Calculated properties

Si0.5Ge0.5(100), with OH on each dimer's Si and H on its Ge, on alternate sides of the row, reaction Ge-H* + Ru(EtCp)2 → Ge-Ru(EtCp)* + EtCpH (Ru(EtCp)2 = bis(ethylcyclopentadienyl)ruthenium) at a full inhibitor layer of (dimethylamino)trimethylsilane (bound by SiMe3(NMe2) + H* → SiC3H9* + C2H7N; 3.3 per nm²), less one molecule per cell,, 1.22 nm² cell, gas at 10 Pa
functional: transition-state theory on r2SCAN+rVV10
remark: not checked against measurements; a higher saddle may lie on the way; from a constrained structure, not a true saddle; one random arrangement of the alloy; with estimated vibrations
lg(A/s⁻¹) for the forward reaction of the adsorbed reactant, T = 250 °C: 13.5
log k (base 10, k in s⁻¹) for the surface reaction from the adsorbed state at 250 °C: -22.4

clean Ru(0001), reaction HfCp(NMe2)3 → C11H22HfN3* + H* (by C-H scission; HfCp(NMe2)3 = (cyclopentadienyl)tris(dimethylamido)hafnium) at a full inhibitor layer of butyltrihydroxysilane (bound by Si(nBu)(OH)3 → SiC4H11O3* + ½ H2; 5.1 per nm²), less one molecule per cell,, lateral cell area 1.57 nm², under 10 Pa of gas
functional: transition-state theory on r2SCAN+rVV10
remark: not checked against measurements; a higher saddle may lie on the way; an unconfirmed saddle; the reference layer relaxed to a lower form; with estimated vibrations
lg(A/s⁻¹) for the forward reaction of the adsorbed reactant, T = 250 °C: 8.4
log k (base 10, k in s⁻¹) for the surface reaction from the adsorbed state at 250 °C: -14.4

clean (100)-oriented TiN surface, reaction [C6H6N]* + Mo(MeCp)(CO)2(NO) → [C6H6N]Mo(MeCp)(CO)(NO)* + CO (Mo(MeCp)(CO)2(NO) = dicarbonyl(methylcyclopentadienyl)(nitrosyl)molybdenum) at a full inhibitor layer of aniline (bound by aniline → C6H6N* + ½ H2; 4.5 per nm²), lateral cell area 1.78 nm², under 10 Pa of gas
functional: transition-state theory on r2SCAN+rVV10
remark: not checked against measurements; from a constrained structure, not a true saddle; its electronic state is in doubt; with estimated vibrations
lg(A/s⁻¹) for the forward reaction of the adsorbed reactant, T = 250 °C: 10.5
log k (base 10, k in s⁻¹) for the surface reaction from the adsorbed state at 250 °C: -29.0

wz-CoO(0001) with 5.7 bridging OH nm⁻², as a model of the native oxide on cobalt, reaction O-H* + Ru(EtCp)2 → O-Ru(EtCp)* + EtCpH (Ru(EtCp)2 = bis(ethylcyclopentadienyl)ruthenium) at a full inhibitor layer of butylphosphonic acid (bound by BuPO3H2 → PC4H10O3* + H*; 2.8 per nm²), less one molecule per cell,, lateral cell area 1.40 nm², under 10 Pa of gas
functional: transition-state theory on r2SCAN+rVV10
remark: not checked against measurements; an unconfirmed saddle; with estimated vibrations
lg(A/s⁻¹) for the forward reaction of the adsorbed reactant, T = 250 °C: 13.3

amorphous SiO2 with 4.1 OH per nm², reaction Ir(MeCp)(chd) → Ir(MeCp)* + chd (Ir(MeCp)(chd) = (1,3-cyclohexadiene)(methylcyclopentadienyl)iridium), 1.45 nm² cell, gas at 10 Pa
functional: transition-state theory on r2SCAN+rVV10
remark: this method missed its lab check on sticking probabilities; one patch of a glass that a learned potential made; the products lie above the transition state; the slab has a lower form; with estimated vibrations
lg(A/s⁻¹) for the forward reaction of the adsorbed reactant, T = 250 °C: 11.9
log k (base 10, k in s⁻¹) for the surface reaction from the adsorbed state at 250 °C: -8.3

bare WC(0001), ending in W, reaction Ru(tmm)(CO)3 → Ru(tmm)(CO)2* + CO* (Ru(tmm)(CO)3 = tricarbonyl(trimethylenemethane)ruthenium) at a full inhibitor layer of aniline (bound by aniline → C6H6N* + ½ H2; 3.4 per nm²), less one molecule per cell,, 0.88 nm² cell, gas at 10 Pa
functional: transition-state theory on r2SCAN+rVV10
remark: not checked against measurements; a higher saddle may lie on the way; a spectator ligand has slipped on or left its metal; the layer has a lower form; with estimated vibrations
lg(A/s⁻¹) for the forward reaction of the adsorbed reactant, T = 250 °C: 13.1
log k (base 10, k in s⁻¹) for the surface reaction from the adsorbed state at 250 °C: 7.8

clean Pt(111), reaction [C2H3O2]* + Hf(NMe2)4 → NMe2* + [C2H3O2]Hf(NMe2)3* (Hf(NMe2)4 = tetrakis(dimethylamido)hafnium) at a full inhibitor layer of acetic acid (bound by AcOH → C2H3O2* + ½ H2; 7.2 per nm²), less one molecule per cell,, lateral cell area 1.67 nm², under 10 Pa of gas
functional: transition-state theory on r2SCAN+rVV10
remark: not checked against measurements; from a constrained structure, not a true saddle; with estimated vibrations
lg(A/s⁻¹) for the forward reaction of the adsorbed reactant, T = 250 °C: 13.1
log k (base 10, k in s⁻¹) for the surface reaction from the adsorbed state at 250 °C: -18.9

clean Cu(111), reaction Ru(dmpd)2 → Ru(dmpd)* + dmpd* (Ru(dmpd)2 = bis(2,4-dimethylpentadienyl)ruthenium) at a full inhibitor layer of butanethiol (bound by BuSH → C4H9S* + ½ H2; 6.1 per nm²), less one molecule per cell,, lateral cell area 1.48 nm², under 10 Pa of gas
functional: transition-state theory on r2SCAN+rVV10
remark: not checked against measurements; a surface atom is drawn up, over an unknown barrier; from a constrained structure, not a true saddle; its electronic state is in doubt; with estimated vibrations
lg(A/s⁻¹) for the forward reaction of the adsorbed reactant, T = 250 °C: 14.4
log k (base 10, k in s⁻¹) for the surface reaction from the adsorbed state at 250 °C: -36.3

β-Si3N4(0001) with 6.0 Si-H and 6.0 NH per nm², reaction Si-H* + Hf(NMe2)4 → Si-NMe2* + HfH(NMe2)3 (Hf(NMe2)4 = tetrakis(dimethylamido)hafnium), 1.50 nm² cell, gas at 10 Pa
functional: transition-state theory on r2SCAN+rVV10
remark: this method missed its lab check on sticking probabilities; with estimated vibrations
lg(A/s⁻¹) for the forward reaction of the adsorbed reactant, T = 250 °C: 10.0
log k (base 10, k in s⁻¹) for the surface reaction from the adsorbed state at 250 °C: -2.9

amorphous HfO2 with 6.7 OH per nm², reaction [C6H6N]* + GaCl3 → Cl* + [C6H6N]GaCl2 at a full inhibitor layer of aniline (bound by aniline + OH* → C6H6N* + H2O; 4.2 per nm²), less one molecule per cell,, 1.19 nm² cell, gas at 10 Pa
functional: transition-state theory on r2SCAN+rVV10
remark: not checked against measurements; from a constrained structure, not a true saddle; one patch of a glass that a learned potential made; with estimated vibrations
lg(A/s⁻¹) for the forward reaction of the adsorbed reactant, T = 250 °C: 13.1
log k (base 10, k in s⁻¹) for the surface reaction from the adsorbed state at 250 °C: 6.9

bare Co(0001), reaction Hf(MeCp)2Me2 → Hf(MeCp)Me2* + MeCp* (Hf(MeCp)2Me2 = dimethylbis(methylcyclopentadienyl)hafnium), 1.47 nm² cell, gas at 10 Pa
functional: transition-state theory on r2SCAN+rVV10
remark: this method missed its lab check on sticking probabilities; from a constrained structure, not a true saddle; with estimated vibrations
lg(A/s⁻¹) for the forward reaction of the adsorbed reactant, T = 250 °C: 13.3
log k (base 10, k in s⁻¹) for the surface reaction from the adsorbed state at 250 °C: 1.4

clean W(110), reaction Mo(NtBu)2(NMe2)2 → Mo(NtBu)(NMe2)2* + NtBu* (Mo(NtBu)2(NMe2)2 = bis(tert-butylimido)bis(dimethylamido)molybdenum) at a full inhibitor layer of butanethiol (bound by BuSH → C4H9S* + ½ H2; 6.1 per nm²), less one molecule per cell,, lateral cell area 1.48 nm², under 10 Pa of gas
functional: transition-state theory on r2SCAN+rVV10
remark: not checked against measurements; a surface atom is drawn up, over an unknown barrier; from a constrained structure, not a true saddle; its electronic state is in doubt; the reference layer relaxed to a lower form; with estimated vibrations
lg(A/s⁻¹) for the forward reaction of the adsorbed reactant, T = 250 °C: 9.2
log k (base 10, k in s⁻¹) for the surface reaction from the adsorbed state at 250 °C: -62.9

amorphous Al2O3 with 7.2 OH per nm², reaction Si2H6 → SiH2(SiH3)* + H* (with one of the surface's OH pulled off it and onto the Si, so that the unit has no bond to the surface), 1.11 nm² cell, gas at 10 Pa
functional: transition-state theory on r2SCAN+rVV10
remark: this method missed its lab check on sticking probabilities; a lower path may exist; includes a surface proton's move; one patch of a glass that a learned potential made; the saddle may be that of another motion; the slab has a lower form; with estimated vibrations
lg(A/s⁻¹) for the forward reaction of the adsorbed reactant, T = 250 °C: 11.6
log k (base 10, k in s⁻¹) for the surface reaction from the adsorbed state at 250 °C: -1.1

amorphous WO3 slab with a surface OH density of 4.1 per nm², modeling the native oxide on tungsten, reaction O-H* + Ru(EtCp)2 → O-Ru(EtCp)* + EtCpH (Ru(EtCp)2 = bis(ethylcyclopentadienyl)ruthenium) at a full inhibitor layer of 3-hexyne (bound by hexyne + H* → C6H11*; 2.7 per nm²), lateral cell area 1.46 nm², under 10 Pa of gas
functional: transition-state theory on r2SCAN+rVV10
remark: not checked against measurements; a higher saddle may lie on the way; a surface atom is drawn up, over an unknown barrier; an unconfirmed saddle; one patch of a glass that a learned potential made; with estimated vibrations
lg(A/s⁻¹) for the forward reaction of the adsorbed reactant, T = 250 °C: 13.2

a-Ta2O5 with an OH site density of 4.7 sites/nm², reaction O-[C5H13O2Si]* + MoCl5 → O-MoCl4* + [C5H13O2Si]Cl at a full inhibitor layer of trimethoxy(propyl)silane (bound by Si(nPr)(OMe)3 + H* → SiC5H13O2* + CH4O; 1.6 per nm²), less one molecule per cell,, lateral cell area 1.27 nm², under 10 Pa of gas
functional: transition-state theory on r2SCAN+rVV10
remark: not checked against measurements; a higher saddle may lie on the way; from a constrained structure, not a true saddle; one patch of a glass that a learned potential made; the slab has a lower form; with estimated vibrations
lg(A/s⁻¹) for the forward reaction of the adsorbed reactant, T = 400 °C: 13.2
log k (base 10, k in s⁻¹) for the surface reaction from the adsorbed state at 400 °C: -9.1

Ge(100)-(2×1), with one H on each dimer atom, reaction B2H6 → B2H5* + H* (with further changes of bonds), 1.28 nm² cell, gas at 10 Pa
functional: transition-state theory on r2SCAN+rVV10
remark: this method missed its lab check on sticking probabilities; a lower path may exist; with estimated vibrations
lg(A/s⁻¹) for the forward reaction of the adsorbed reactant, T = 250 °C: 11.7
log k (base 10, k in s⁻¹) for the surface reaction from the adsorbed state at 250 °C: -17.0